Computed values

[DD-PBE0] hydrogen interstitial (H_i) in a-In-Sn-Zn-O with In:Sn:Zn = 4:1:1, averaged over sites (remark: a learned potential made the glass; not checked against measurements): minimum single-hop proton migration barrier to another O, q = +1 = 0.58 eV
[PBE0-D3(BJ)//ωB97X-D3(BJ)] gas-phase electron-impact dissociative ionization Fe(CO)4(PF3) + e⁻ → PF3⁺ + Fe(CO)4 + 2e⁻ (remark: not checked against measurements; the double hybrid and the other functionals disagree; a ground state's spin is unsure): thermodynamic threshold (T = 0 K) = 12.73 eV
[rev-vdW-DF2] CH2CH2OH adsorbed on Ru(0001) precovered with 1.3 cod per nm², 1.59 nm² cell, cod: 1,5-cyclooctadiene: nearest surface Ru distance from adsorbate C = 2.18 Å, nearest surface Ru distance from adsorbate H = 1.97 Å, nearest surface Ru distance from adsorbate O = 2.26 Å, largest C-H bond length inside the adsorbate = 1.16 Å, C–C bond length in the adsorbate = 1.52 Å, d_C–O of the adsorbed species = 1.45 Å
[HSE06 on r²SCAN geometries] In-Ga-Zn oxide (amorphous, 5:1:3 metal atomic ratio), H atom (of a hydroxyl; nearest O at 0.965 and 2.15 Å; its O has In at 2.20 Å (which has 5 O), In at 2.21 Å (6 O), Zn at 2.38 Å (5 O)) at interstitial H (charge -1; as a hydroxyl; nearest metals Zn at 2.6 Å, Zn at 2.6 Å, In at 2.6 Å, In at 2.6 Å and Ga at 2.7 Å) (remark: such values missed their lab check, which had only other elements; a learned potential made the glass; metals trap two of the electrons, and in HSE06 such forms are almost never as stable as charge +1; includes a lasting rearrangement of the glass): ²H QCC (C_Q) = 0.302 MHz, quadrupolar asymmetry parameter η_Q = 0.02
[HSE06 ΔSCF on r²SCAN geometries] In-Ga-Zn oxide (amorphous, 2:3:1 metal atomic ratio), Zn atom (neighbours O at 1.92, 1.93, 1.98 and 2.08 Å; nearest metal Ga at 2.84 Å), undefected host, quenched structure no. 6 (remark: not checked against measurements; a learned potential made the glass): XPS chemical shift ΔE_b of the Zn 2p level relative to its mean in the defect-free film = 0.16 eV
[BEEF-vdW on rev-vdW-DF2 geometries] bare Pt(111), ordered monolayer of the thiol C6H5F9S (R-SH → RS* + ½ H2, R = 1H,1H,2H,2H-perfluorohexyl), 2.5 molecules per nm², 1 per cell (remark: this kind of calculation missed its lab check; such changes were mostly too negative): ΔWF upon coating = -0.62 eV
[BEEF-vdW on rev-vdW-DF2 geometries] bare Ag(111) substrate, ordered monolayer of the thiol C6HF5S (R-SH → RS* + ½ H2, R = pentafluorophenyl), 3.97 × 10¹⁴ molecules/cm², 2 per cell (remark: not checked against measurements): work function Φ of the uncoated substrate = 4.67 eV
[RPBE//r²SCAN+rVV10] fluorinated (111)-oriented slab of bixbyite Y2O3 with 3.1 × 10¹⁴ fluorine atoms per cm², reaction Y* + 3 F* + Si(CH3)3(OCH3)(g) → Y vacancy + YF2(OCH3)(g) + SiF(CH3)3(g) at a top Y atom (originally bonded to 3 O and 3 F), 1.94 nm² slab cell (remark: r2SCAN+rVV10 missed its lab check on which materials etch): overall reaction energy per atom removed = 6.07 eV
[RPBE//rev-vdW-DF2] reaction Al(C2H5)2(acac)* → Al(C2H5)2* + acac* on Al/Cu-terminated θ-CuAl2(101), acac: acetylacetonate (remark: the barrier may be far too high, as the path may not begin at the reactant's lowest pose; DFT didn't follow the whole path): apparent activation energy relative to the gas-phase reactant = 1.19 eV
[RPBE//rev-vdW-DF2] elementary step (CH3)2NNH2* → N(CH3)2* + NH2* over Rh(111) in the presence of 3.0 preadsorbed CH2CHCH2 species per nm², slab cell with a surface area of 1.01 nm²: TS energy shift, covered minus clean surface, gas-referenced = 1.47 eV
[optB88-vdW//rev-vdW-DF2] AlClI adsorbed on Al/Cu-terminated η2-CuAl(001) (axes b < c < a) (remark: the same calculation in rev-vdW-DF2 missed its lab check): E_f (vs. Al(s), HCl(g), HI(g), H2(g)) = -3.58 eV
[RPBE + transition-state theory with a kT/h prefactor] Si dangling bond back-bonded to two Si and one O near the HfSiO4/Si(001) interface, 0.7 Å into the Si from interface 1, the upper (001) face of Si against HfSiO4, total charge 0, reaction: Si-H + HF → Si-F + H2 (remark: one path at one site in one model; not checked against measurements): log10 of the forward rate constant (s⁻¹) from the ZPE-corrected barrier at 125 °C = 9.3, log10 of the forward rate constant (s⁻¹) from the ZPE-corrected barrier at 400 °C = 11.0, log10 of the backward rate constant in s⁻¹, including ZPE correction, at 125 °C = -5.4, log10 of the backward rate constant in s⁻¹, including ZPE correction, at 400 °C = 2.3
[B3LYP-D4/C-PCM] Si-C bond scission of SiF3-C6H5 by water in aqueous solution (cluster model of an as-made or plasma-exposed low-k film), 3 additional explicit water molecules, pure water, associative mechanism (remark: this method missed its lab check): Gibbs free energy rise ΔG (25 °C, between the two barrier-defining points of ωB97M-V) = 115.4 kJ/mol
[r²SCAN] a Ga vacancy near the interface of Al2O3 on Ga-terminated GaAs(001), 3.2 Å into the GaAs from interface 1, the upper cation-terminated (001) face of GaAs against Al2O3, at a site bonded to 4 As (remark: one site in one model; includes a wider rearrangement of the stack; the defect moves or rebonds away from this site; not converged with the cell's size; the same calculation in HSE06 missed its lab check): energy of the +3/+1 transition level relative to the valence-band edge of GaAs = 0.00 eV, energy of the +1/-3 transition level relative to the valence-band edge of GaAs = 0.72 eV
[optB86b-vdW on r²SCAN geometries] NbB2 (P6/mmm), Sb on Nb's site (remark: not checked against measurements): heat of solution of antimony (references: bulk Sb and bulk Nb) = 7.33 eV
[r²SCAN on r²SCAN+rVV10 geometries] Si0.5Ge0.5(100), with OH on each dimer's Si and H on its Ge, on alternate sides of the row, reacted N2O (split into N2 (with no bond to the surface) and O (on Si)), coverage 0.82 per nm² (remark: one random arrangement of the alloy; other products may be lower): ΔE_vac relative to the adsorbate-free surface = 0.17 eV